Compound; Case; Method; Remark; Result
bare α-quartz SiO2(0001), closed by siloxane bridges; reaction H2O → OH* + H* (dissociative adsorption), 1.44 nm² cell; rev-vdW-DF2//r²SCAN+rVV10; not checked against measurements; "pre-reaction adsorption energy (negative = energetically favorable) -0.18 eV; reaction energy (from the separated reactants to the product, at the best site found) 1.47 eV"
Si(111) surface with each topmost Si atom bonded to one H atom; etch step (*Si)3SiBr + Br2(g) → (*Si)2SiBr2 + *SiBr (Br2 breaking the Si-Si back bond), 1.15 nm² cell; rev-vdW-DF2//r²SCAN+rVV10; not checked against measurements; energy of adsorption before reaction (negative = favourable) -0.35 eV
otherwise H-terminated Si(110); reaction Ge2H6(g) → GeH3* + GeH3* (dissociative adsorption) at two bonded surface atoms (bare Ge and bare Ge), 1.25 nm² cell; HSE06-D3(BJ)//r²SCAN+rVV10 with a ωB97M-V cluster correction; not checked against measurements; ΔE_ads before reaction (negative if bound) -0.54 eV
β-Si3N4(0001) surface with 6.0 NH2/nm² and 6.0 NH/nm²; reaction Mo(CO)6 → Mo(CO)5* + CO (neutral ligand's displacement), 1.50 nm² cell; ωB97M-V//r²SCAN+rVV10; not checked against measurements; "ΔE_ads before reaction (negative if bound) -0.44 eV; reaction energy from separated reactants to separated products 0.24 eV; energy of reaction from isolated reactants to isolated products, at the best site identified 0.00 eV; E(adsorbed products) − E(separated reactants), before desorption 0.12 eV; energy of desorption of the gaseous product 0.13 eV"
otherwise H-passivated 4H-SiC(000-1) surface with bilayer-high steps; "reaction N2(g) → N2* (addition to dangling bonds; one N atom bonds to each site) at an atom of a step's edge and the lower terrace's nearest (bare Si and bare C), 2.62 nm² cell"; HSE06-D3(BJ)//r²SCAN+rVV10; "not checked against measurements; one of the step's bonds has already formed"; ΔE_ads before reaction (negative if bound) -0.29 eV
hydroxylated monoclinic HfO2(-111), with 2.3 terminal OH and 2.3 bridging OH per nm²; reaction O-H* + AlMe3 → O-AlMe2* + CH4 (first ligand exchange), 1.31 nm² cell; rev-vdW-DF2//r²SCAN+rVV10; not checked against measurements; "ΔE_ads before reaction (negative if bound) -1.66 eV; reaction energy from separated reactants to separated products -2.81 eV; energy of reaction from isolated reactants to isolated products, at the best site identified -3.06 eV; E(adsorbed products) − E(separated reactants), before desorption -2.90 eV; energy of desorption of the gaseous product 0.09 eV"